Simulation summary

Be3ZnSe4 in P-43m, Bi_Se defect, on 1 of 32 sublattice sites / r2SCAN+D3(BJ) / energy of substitution 3.89 eV
LaZrSi in P4/nmm, Ta_Zr defect, on 1 of 8 sublattice sites / PET-OMat-S (machine-learned potential) / energy of substitution 0.42 eV
Cu2ZnAlSe4 in I-42m, Ge substituting for Al, 1 in 4 / DFT (LDA) (remark: doubtful: it includes the strain energy of another functional's geometry) / energy of substitution 1.31 eV
KNaCu2Te2 in P-3m1, Sb_Te defect, on 1 of 8 sublattice sites / DFT-PBEsol / energy of substitution 1.11 eV
Pd2AuSi4 in R-3m, Ge substituting for Si (7-fold site), 1 in 28 / r2SCAN+SOC (remark: doubtful: it includes the strain energy of another functional's geometry) / energy of substitution 0.26 eV
alpha-Sn, Pt_Sn defect, on 1 of 32 sublattice sites / DFT (LDA) (remark: doubtful: it includes the strain energy of another functional's geometry) / energy of substitution 0.47 eV
In2Al2AsSb3 in Cm, Ge_As defect (next to 3 Al and 1 In), on 1 of 6 sublattice sites / PET-OMat-S (machine-learned potential) / energy of substitution 0.84 eV
Ba2Pt3AuGa4 in P-4m2, Al_Pt defect (4-fold site), on 1 of 12 sublattice sites / N12 (remark: doubtful: it includes the strain energy of another functional's geometry) / energy of substitution 0.86 eV